According to r2SCAN+rVV10//rev-vdW-DF2, decomposition of SiCl₃N(C(CH₃)(NCH(CH₃)₂))(CH(CH₃)₂)* into SiCl₂N(C(CH₃)(NCH(CH₃)₂))(CH(CH₃)₂)* and Cl* on the Ni/Si termination of NiSi(010) (b < a < c axis convention) (remark: not checked against measurements; a lower, chelated state may have been missed) has a Δ_rE for separately adsorbed species of -1.52 eV.
At the rev-vdW-DF2 level, the surface step Al(C₂H₅)* + H* → Al* + C₂H₆* on a RuAl(110) surface terminated by both Al and Ru (remark: this method puts whole depositions too far uphill) shows a Δ_rE for separately adsorbed species of 0.33 eV.
According to rev-vdW-DF2//r2SCAN+rVV10, the reaction PH* → P* + H* (decomposition of an adsorbed fragment; the group's H moves to a surface Ge atom that is bonded to its site) bridging neighbouring atoms of two dimers in one row (Ge and Ge) on otherwise clean Ge(001)-(2×1) surface (A = 2.56 nm² per surface cell) (remark: not checked against measurements; other bonds change too; the surface rearranged as it relaxed) has a reaction energy ΔE of 0.34 eV.
At the RPBE//rev-vdW-DF2 level, HCOOH(ad) → CHOH(ad) + O(ad) on EtCp/Ru(10-15) (EtCp precoverage 1.8 × 10¹⁴ cm⁻²) (in-plane cell area 1.69 nm²) (remark: not checked against measurements; an adsorbed state may be short-lived) shows a Δ_rE for separately adsorbed species of -0.71 eV.
At the RPBE//rev-vdW-DF2 level, bond scission in adsorbed Si₂Cl₆ to give 2 SiCl₃* on the Co/Si-terminated surface of CoSi₂(110) (remark: not checked against measurements) shows a Δ_rE for separately adsorbed species of -1.22 eV.
According to rev-vdW-DF2 on r2SCAN+rVV10 geometries, the reaction Si-Si + HCl → Si-Cl + H-Si of one molecule with one Si-Si bond in hydrogenated amorphous silicon (a-Si:H) containing 10% hydrogen (H₁₂Si₁₀₈ supercell) (reaction at one typical bond 2.41 Å long, with 4 Si around the attacked silicon and 4 Si around the outgoing one, whose remaining bonds lie 90°, 107° and 118° from the reacting bond) (remark: the same calculation in r2SCAN+rVV10 missed its lab check on reaction energies; a learned potential made the glass; some cells of the glass have a lower form) has a ΔE_rxn (vs. free molecule + empty glass, negative = favourable) of -0.52 eV.
At the rev-vdW-DF2//r2SCAN+rVV10 level, the reaction Cu(acac)2 → Cu(acac)* + acac* (dissociative adsorption) on pristine Co(0001) surface (A = 0.84 nm² per surface cell) (remark: not checked against measurements) shows a reaction energy ΔE, separated reactants → product of -2.73 eV and a reaction energy at the most stable site found, from separated reactants to product of -2.86 eV.
At the r2SCAN+rVV10//rev-vdW-DF2 level, the surface reaction cyclo[CCCH₂CH₂CCH(O)CH₂CH₂](ads) → cyclo[CCCH₂CH₂CH(O)CCH₂CH](ads) + H(ads) on Ir(100) (remark: not checked against measurements) shows a Δ_rE for separately adsorbed species of -0.31 eV.